Computed values

With DFT (r2SCAN), we obtain for the (0 1 0) face of Ti$_3$Pt$_2$NiGe$_3$ (#44) (12.3 Å film) an E$_{surf}$ of 2.1 J m⁻². Calculations on HfTiSi (#129) with DFT (PBEsol) yield a lowest optical phonon frequency at Γ (imaginary shown as negative) of 108.3 1/cm. Calculations on the (10-10) surface of WPt5 (R32) (8.3 Å film) with hybrid DFT (HSE06) yield a computed energy band gap of 0.0 eV. Calculations on S on the P site in RbK2P (Fm-3m) (site fraction 1/8) with r²SCAN+D3(BJ) (remark: doubtful) yield a total spin magnetic moment of the cell of 0.000 μB and a maximum local spin moment of 0.000 μB. Calculations on Zr$_{\mathrm{Pu}}$ in PuIr$_2$ (#227) (1 in 8) with DFT (PBEsol) yield a mean density of states in a window of roughly ±0.4 eV centred on E$_F$ of 1.996 states/eV per atom, a spin polarization ratio near the Fermi energy of 67.05 %, a total spin magnetic moment of the cell of 33.77 μB and a maximum local spin moment of 4.749 μB. With HSE12, we obtain for the (1 0 0) face of Y$_2$Au$_2$Bi (#127) (7.9 Å film) a mean density of states in a window of roughly ±0.2 eV centred on E$_F$ of 0.587 states/eV per atom. With r²SCAN+rVV10, we obtain for the (1 1 0) face of CoPt$_4$Ni (#123) (7.7 Å film) (remark: doubtful: it includes the strain energy of another functional's geometry) an E$_{surf}$ of 2.6 J m⁻². Calculations on ScZrN$_2$ (#166) with hybrid DFT (HSE06) (remark: doubtful: it includes the strain energy of another functional's geometry) yield a formation energy from the elements of -2.0 eV per atom. With hybrid DFT (HSE06), we obtain for the (0 0 1) face of Hf$_2$TiO$_6$ (#136) (9.4 Å film) a computed min. direct gap of 4.498 eV. With hybrid DFT (HSE06), we obtain for FeCr$_2$Se$_4$ (#12) (remark: doubtful: the run may have ended in a false, metastable or unconverged electronic or spin state) a computed energy band gap of 0.0 eV. Calculations on SnSbTe$_3$ (#11) with DFT-LDA (remark: doubtful: it includes the strain energy of another functional's geometry) yield a formation energy from the elements of -0.1 eV per atom. With OFR2, we obtain for the (110) surface of ZrTaRu (I4mm) (11.3 Å film) (remark: doubtful: it includes the strain energy of another functional's geometry) an E$_{surf}$ of 2.3 J m⁻². With PET-OMat-S (machine-learned potential), we obtain for Ti$_4$NbCo$_5$ (#123) a c$_{44}$ of 65.22 GPa, a Poisson's ratio from the Hill-averaged bulk and shear moduli of 0.345, a speed of sound (longitudinal, polycrystalline) of 5.696 km s⁻¹, a polycrystalline transverse sound velocity of 2.769 km s⁻¹ and a Debye temperature derived from elastic moduli of 389.9 K. With PET-OMat-S (machine-learned potential), we obtain for Va$_{\mathrm{Ru}}^{0}$ in Ru$_2$CoPtAl$_4$ (#65) (32-atom cell, from the pure elements) an energy of formation of 1.9 eV. Calculations on Cu$_3$O$_2$F$_2$ (#14) with DFT (r2SCAN) yield a computed energy band gap of 0.7 eV. Calculations on AgMnBr3 (C2/m) with hybrid DFT (HSE06) yield a net magnetization of 1.0 μB per atom. Calculations on Cd$_{\mathrm{In}}$ in In$_6$Ga$_2$PtO$_8$ (#225) (1 in 12) with r²SCAN+rVV10 yield a total spin magnetic moment of the cell of 1 μB and a maximum local spin moment of 0.065 μB. Calculations on Ni$_{\mathrm{Ir}}$ in Sr$_2$IrGe (#160) (25% Ni) with vdW-DF3-opt1 yield a mean density of states in a window of roughly ±0.4 eV centred on E$_F$ of 0.841 states/eV per atom. With DFT (r2SCAN), we obtain for Ca$_2$SnSiO$_6$ (#12) an average electron effective mass of 0.42 mₑ. With DFT (PBEsol), we obtain for Zr$_{\mathrm{In}}$ in InS (#58) (1 in 16) (remark: doubtful) an energy of substitution of -1.4 eV. With r²SCAN+D3(BJ)-ATM, we obtain for MgZn$_5$Ge$_3$O$_{12}$ (#1) (remark: doubtful: it includes the strain energy of another functional's geometry) a mixing enthalpy with respect to R$\bar{3}$ Zn$_2$GeO$_4$ and R$\bar{3}$ Mg$_2$GeO$_4$ of -0.833 meV/atom. With PET-OMat-S (machine-learned potential), we obtain for AuCu$_2$Ag$_4$In$_2$ (#8) a bulk modulus B of 90 GPa. Calculations on the (1 0 1) face of Mg$_5$Pt$_3$ (#140) (11.7 Å film) with DFT-LDA (remark: doubtful) yield a mean density of states in a window of roughly ±0.2 eV centred on E$_F$ of 0.412 states/eV per atom. With DFT (r2SCAN), we obtain for Ru4PdSi5 (P4/mmm) a mean density of states in a window of roughly ±0.2 eV centred on E$_F$ of 0.181 states/eV per atom.